Simulation summary

According to r2SCAN shifted to the HSE06 gap, AgZrO$_5$P (C2/c) has a refractive index extrapolated to infinite wavelength of 1.85, an optical dielectric constant of 3.41, a 589 nm refractive index of 1.88, a Δn (long-wavelength limit) of 0.128, a birefringence (λ = 589 nm) of 0.141 and a reciprocal dispersive power of 40. At the r²SCAN level, Au$_9$Ag$_2$Pt (P4/mmm) shows a ρλ product along the least favorable axis of 13.4 ×10⁻¹⁶ Ω m². At the r2SCAN+rVV10 level, AuCl (I4$_1$/amd) shows an average Bader volume of Au of 23.5 Å^3 and an average Bader volume of Cl of 25.0 Å^3. According to r²SCAN, FeHf$_{10}$Sb$_5$ (I422) has an average Hf Bader charge of 0.98 e, an average Fe Bader charge of -1.31 e and an average Sb Bader charge of -1.69 e. According to r²SCAN, Mn2CoIn (Imm2) has a ρλ product along the least favorable axis of 73.4 ×10⁻¹⁶ Ω m². According to r2SCAN+U, FeNa$_2$O$_4$ (Cmcm) has an electron effective mass for density of states calculations of 9.6 m0, an effective density of states in the conduction band at 300 K of 7.4e+20 cm^-3, a separation between the lowest conduction band and the next one of the same spin of 0.15 eV, a hole eff. mass of 5.0 m0, a valence-band density-of-states effective mass of 4.8 m0 and an effective valence band density of states (300 K) of 2.7e+20 cm^-3. At the HSE level, RhSrBa₂O₆ (C2/m) shows a theoretical band-gap energy of 1.45 eV. At the r²SCAN level, In$_3$IrRhZr$_3$ (P$\bar{6}$) shows a C$_{abs}$/V of a small sphere in water (400–700 nm) of 13 μm²/μm³ and a C$_{abs}$/V of a small sphere in water (700–1350 nm) of 4.2 μm²/μm³. At the r2SCAN+rVV10 level, CuCs$_2$Br$_4$ (Pnma) shows an elastic constant C$_{44}$ of 1.7 GPa, an elastic constant C$_{55}$ of 5.9 GPa and an elastic constant C$_{66}$ of 4.2 GPa. At the r²SCAN level, NbGaSi (Cmcm) shows a mean imaginary part of the interband dielectric function from 800 to 2500 nm of 14. At the r2SCAN+U level, Pu$_2$Rb$_2$O$_5$ (P4/mmm) shows a net magnetization of 0.00 μ_B/atom. According to r²SCAN, IrSr$_2$ (Fm$\bar{3}$m) has a C$_{abs}$/V of a small sphere in water (400–700 nm) of 19 μm²/μm³ and a C$_{abs}$/V of a small sphere in water (700–1350 nm) of 3.7 μm²/μm³. According to r²SCAN, RbLiMoO4 (Cc) has a magnitude of e²qQ/h at the Li site of 0.045 MHz, a maximum lithium nuclear quadrupole resonance (NQR) frequency of 0.022 MHz, a main component V$_{zz}$ of the EFG tensor at Mo of -1.00 ×10²¹ V/m², a Mo-site field-gradient asymmetry parameter of 0.96, a magnitude of e²qQ/h at the Mo site of 0.534 MHz and a maximum molybdenum nuclear quadrupole resonance (NQR) frequency of 0.142 MHz. According to r2SCAN+U, Nb$_2$CoO$_6$ (P4$_2$/mnm) has an average Co Bader charge of 1.47 e, an average Nb Bader charge of 2.91 e and an average O Bader charge of -1.22 e. At the r²SCAN level, Sr2Rh3PdSn4 (P-4m2) shows a CIELAB lightness L* of 79, a CIELAB a* of 1, a b* value of 13 and a CIE 1976 a,b chroma of 13. According to r²SCAN, Pt$_5$ZrAs (P4/mmm) has a Drude plasma frequency of 2.63 eV, a √⟨v_F²⟩ of 3.45 ×10⁵ m/s, a ρλ of 26.7 ×10⁻¹⁶ Ω m², a minimum plasma energy ħω_p of 2.25 eV, a highest plasma frequency ω$_p$ in any direction of 2.81 eV and a ρ × λ (best axis) of 23.6 ×10⁻¹⁶ Ω m². According to r²SCAN, Mg5Ag2Ga12 (C2/m) has an atomic volume of 18.4 A^3/atom. At the r²SCAN level, RuNi$_3$La$_3$ (C2/m) shows an atomic volume of 21.9 A^3/atom. According to r2SCAN+U+rVV10, Fe$_2$LiBr$_6$ (C2/c) has an iron 3d occupation number per atom of 6.1, a centre of gravity of the occupied Fe 3d states with respect to the top of the valence band of -4.71 eV, a bromine 4p occupation number per atom of 5.5 and a centre of gravity of the occupied Br 4p states with respect to the top of the valence band of -1.68 eV. At the r²SCAN level, PtCd$_2$O$_4$ (Pbam) shows a splitting of the top two valence bands of 0.25 eV. At the r²SCAN level, Nb3Te (Pm-3n) shows a Drude plasma frequency of 4.64 eV, a √⟨v_F²⟩ of 5.52 ×10⁵ m/s and a ρλ of 12.9 ×10⁻¹⁶ Ω m². At the r²SCAN level, UPaCsO$_6$ (Imma) shows an energy above hull (E$_{hull}$) of 7 meV per atom, an atomization energy per atom of 6.63 eV atom⁻¹, a mass density of 6.45 g/cm^3 and a formation energy per atom including spin-orbit coupling of -3.387 eV atom⁻¹. According to r²SCAN, Zn$_9$Ag$_2$Pd (P$\bar{1}$) has a shear modulus of 40.9 GPa, a Young's modulus (Y) of 109 GPa, a Poisson's ratio ν of 0.33, a mass density of 8.68 g/cm^3, a bulk modulus −V(∂P/∂V) of 109 GPa and an A$_U$ of 0.32. According to r²SCAN, Zr3CP (Cmcm) has an average Bader volume of Zr of 15.1 Å^3, an average Bader volume of C of 14.8 Å^3 and an average Bader volume of P of 23.2 Å^3. At the r²SCAN level, NbNa$_5$O$_5$ (C2/c) shows an incompressibility of 61 GPa. At the r²SCAN level, LaCuAl3 (I4mm) shows a lanthanum 5d occupation number per atom of 2.4, a centre of gravity of the occupied La 5d states with respect to the Fermi energy of -2.07 eV, a lanthanum 4f occupation number per atom of 0.1, a centre of gravity of the occupied La 4f states with respect to the Fermi energy of -1.65 eV, a copper 3d occupation number per atom of 9.7 and a centre of gravity of the occupied Cu 3d states with respect to the Fermi energy of -3.56 eV. According to r2SCAN+rVV10, Hg$_2$BaCs$_3$Cl$_9$ (P$\bar{3}$m1) has a formation enthalpy of -1.87 eV atom⁻¹. According to r²SCAN, Nb2NiSi2 (Immm) has an incompressibility of 216 GPa. At the r²SCAN level, Ni$_4$MnZr (F$\bar{4}$3m) shows a CIELAB lightness L* of 83, a CIELAB a* of -1, a b* value of 11 and a CIE 1976 a,b chroma of 11. At the r²SCAN level, In$_2$ZnCa$_2$ (C2/m) shows a Ca 3d contribution to N(E$_F$) in states per eV per Ca atom of 0.46, a Zn 3d contribution to N(E$_F$) in states per eV per Zn atom of 0.010, an In 5s contribution to N(E$_F$) in states per eV per In atom of 0.034 and an In 5p contribution to N(E$_F$) in states per eV per In atom of 0.73. At the r2SCAN shifted to the HSE06 gap level, PtNa$_2$C$_2$ (P$\bar{3}$m1) shows a refractive index at 589 nm (E ⊥ c) of 2.51 and a refractive index along the c axis at 589 nm of 3.16. At the r2SCAN+rVV10 level, AuYSb (P3m1) shows a Drude plasma frequency of 4.20 eV, a √⟨v_F²⟩ of 6.08 ×10⁵ m/s, a ρλ of 18.1 ×10⁻¹⁶ Ω m², a minimum plasma energy ħω_p of 4.03 eV, a highest plasma frequency ω$_p$ in any direction of 4.53 eV and a ρ × λ (best axis) of 14.2 ×10⁻¹⁶ Ω m².